Simulation summary

Within r2SCAN on r2SCAN+rVV10 geometries, a surface O atom (bonded to 3 Hf, and to Mo of the adsorbate; 1.0 Å below the adsorbate-free surface's top heavy atom) beside the adsorbed product of the step O-H* + MoCl5 → O-MoCl4* + HCl on hydroxyl-covered monoclinic HfO2(-111) with OH densities of 2.3 nm⁻² (terminal) and 2.3 nm⁻² (bridging) (at a coverage of 0.76/nm²) (remark: the product may have lower forms) is found to have a Bader atomic charge q(O) in the electronic ground state of -1.31 e and a net Bader charge of the core-ionized oxygen atom, core-hole charge included of -0.83 e. a ferroelectric o-phase (Pca21) ZrO2 (001) layer between two grounded Ti (0001) contacts (8 cation layers thick, hcp Ti strained to match the film, abrupt interfaces, single domain, polarization relative to cubic fluorite) was studied in PBEsol with a finer k-mesh on r2SCAN+rVV10 geometries (remark: the same calculation in HSE06 missed its lab check; the film became distorted at an interface), where its electron barrier Φe at the interface with negative bound polarization charge equals 0.56 eV, its EC − EF at the interface that the polarisation points towards equals 0.51 eV, its φBp at the interface where P points from the electrode into the film equals 3.27 eV and its hole Schottky barrier height with polarization pointing toward the interface equals 3.32 eV. the wet-etch step in which HF in water breaks the Y-O bond of the Y2O3 cluster model Y(OH)2(H2O)-OY(OH)2(H2O) (pathway with the entering group first bound to the metal, at 1 M etchant with 3 more explicit waters) was studied in ωB97M-V/SMD//B3LYP-D4 (remark: this method missed its lab check; includes the metal's uptake of water; the metal may hold too few waters; forms with a further bridge, which can be much lower, were left out), where its electronic energy ΔE of the prereaction complex referenced to the free reactants equals -187.5 kJ mol⁻¹, its Eel(TS1, Y-F formation) − Eel(separated reactants) equals -166.3 kJ mol⁻¹, its electronic energy of the intermediate (bond intact, new non-water ligand on the metal) relative to separated reactants equals -206.4 kJ mol⁻¹, its electronic energy of TS2 (Y-O bond cleavage) relative to the separated reactants equals -163.5 kJ mol⁻¹ and its electronic energy change from the isolated reactants to the product complex equals -178.6 kJ mol⁻¹. Within PBE0-D3(BJ)//ωB97X-D3(BJ), the dissociation of VO2Br into VOBr and O in the gas phase (remark: not checked against measurements) is found to have a bond dissociation energy at 0 K of 5.02 eV. the aqueous cleavage of the Si-H bond of Si(SiH3)(NH2)(OH)-H (a cluster model of silicon with nitrogen) by water (pure water, 3 explicit water molecules added, via the associative pathway) was studied in PBE0-D3(BJ)/SMD//B3LYP-D4 (remark: this method missed its lab check; the change with temperature is unreliable; probably overstates the barrier, as another protonated group would leave first), where its log10 k (Eyring, per bond, k in s⁻¹, 80 °C, pure water) equals 1.3 and its log10 k (Eyring, per bond, k in s⁻¹, 160 °C, pure water) equals 1.9. Within optB88-vdW//rev-vdW-DF2, SiClN(C(CH3)(NCH3))(CH3)_ad → Me-amd_ad + SiCl_ad at the Si-terminated (011) surface of MnP-structured RhSi (b < a < c) (Me-amd: N,N'-dimethylacetamidinate) (remark: not checked against measurements) is found to have a ΔEr (each adsorbed species calculated separately) of 0.44 eV. Interstitial O next to interstitial O in α-Al2O3 (R-3c) (charge +2, spin 1, about C1 symmetry, nucleus: O with 1 O at 1.31 Å and 1 Al at 1.80 Å, part of the defect, 2.67 Å from the atom with the most spin) was studied in PBEsol on HSE06 geometries, where its isotropic hyperfine interaction with the oxygen-17 nucleus equals -7.48 MHz, its ¹⁷O anisotropic hfi parameter (A∥ − a)/2 equals -29.7 MHz, its CQ(¹⁷O) equals -14.3 MHz and its N↑ − N↓ in the atom's Voronoi cell equals 0.335 electrons. P in place of one Si atom in the top plane of the Si-terminated hexagonal MoSi2(10-11) surface was studied in RPBE on rescaled rev-vdW-DF2 geometries (remark: the same calculation in rev-vdW-DF2 missed its lab check on pure metals), where its E_subst for P replacing Si, with μ(P) = E(PH3, gas) − (3/2)E(H2, gas) and μ(Si) = E(solid Si) per atom equals -0.58 eV and its ΔE_seg (this site minus the equivalent site at 4.5 Å depth) equals -1.02 eV. HfI4 adsorbed on a-Ta2O5 with a surface OH coverage of 4.7 per nm² (A = 1.27 nm² per cell) was studied in transition-state theory on ωB97M-V//r2SCAN+rVV10 (remark: not checked against measurements; includes a surface proton's move; one patch of a glass that a learned potential made; the slab has a lower form), where its Arrhenius activation energy of molecular desorption at 250 °C equals 2.66 eV, its log10(k_des/s⁻¹) for molecular desorption at 150 °C equals -13.7, its log10(k_des/s⁻¹) for molecular desorption at 250 °C equals -7.6, its log10(k_des/s⁻¹) for molecular desorption at 350 °C equals -3.6 and its log10(k_des/s⁻¹) for molecular desorption at 450 °C equals -0.6. Within optB88-vdW//rev-vdW-DF2, the elementary step BH2Br* + * → BH2* + Br* on W(110) (remark: the same calculation in rev-vdW-DF2 missed its lab check) is found to have an Ea from the adsorbed reactant of 0.04 eV and an Ea,app (from the gas-phase reactant) of -2.87 eV. Within DFT-r2SCAN, Si substituting for W at the coincidence interface of tetragonal WSi2(110) with N-terminated TiN(111) (one antisite atom per 0.71 nm², matched at 4:9 surface cells, rotated by 0.2°, TiN strained by 1.2% and 0.4%) (remark: this method missed its lab check; an idealized interface, with no sites tried inside the TiN) is found to have a Rice–Wang change in the work of separation per antisite atom on the TiN fracture surface (negative if embrittling) of -2.33 eV and a change in the work of separation per unit area, antisite atom on the TiN fracture surface of -0.53 J m⁻². Within r2SCAN+rVV10, Y-doped wurtzite AlN with Y on 16.7% of cation sites ((0001) film, in-plane biaxial strain +2%, a single quasi-random Al40Y8N48 configuration) (remark: this method missed its lab check) is found to have an in-plane optical dielectric constant (perpendicular to c) of 4.75 and a high-frequency relative permittivity ε∞ along c of 4.87.